Computed values

GaPSSe3 (P1), neutral missing phosphorus atom, 36-atom host supercell
functional: HSE06
computed largest gap near EF: 1.341 eV
computed HOMO-LUMO gap: 0.940 eV
M_tot per cell: 1 μB
max. atomic spin moment ms: 0.255 μB

InSiS3 (P-31m), Al substituting for Si, 1 in 6
functional: CAM-B3LYP
computed largest gap near EF: 3.586 eV
computed HOMO-LUMO gap: 3.586 eV
M_tot per cell: 1 μB
max. atomic spin moment ms: 0.157 μB

ordered Sn0.375Si0.625 (I-42m)
functional: PBEsol
computed largest gap near EF: 0.441 eV
computed HOMO-LUMO gap: 0.441 eV

indium(III) phosphate (InPO4) (I41/amd), neutral missing indium atom, 36-atom host supercell
functional: r²SCAN+D3(BJ)-ATM
computed largest gap near EF: 3.200 eV
computed HOMO-LUMO gap: 0.000 eV
expt.: undoped InPO4 (orthorhombic, Cmcm): band gap 4.5 eV

Ag2AlAsS4 (P1), Sn substituting for As, 1 in 4
functional: PBEsol+D3(BJ)
remark: doubtful: the moment doesn't fit the electron count, so bands are partly filled on this k-mesh
computed largest gap near EF: 0.462 eV
computed HOMO-LUMO gap: 0.000 eV

barium orthotitanate (Ba2TiO4) (P21/c), gadolinium atom occupying a titanium lattice site, substitution level 1/4
functional: PBEsol
computed largest gap near EF: 2.883 eV
computed HOMO-LUMO gap: 0.359 eV

AgH3NBr (P21/m), mercury atom occupying a silver lattice site, substitution level 1/8
functional: HSE06
remark: doubtful
computed largest gap near EF: 1.481 eV

Ba2VN3 (Cmce), phosphorus atom occupying a nitrogen lattice site (site 2 of 3), substitution level 1/12
functional: RS-DDH
computed largest gap near EF: 2.280 eV
computed HOMO-LUMO gap: 2.280 eV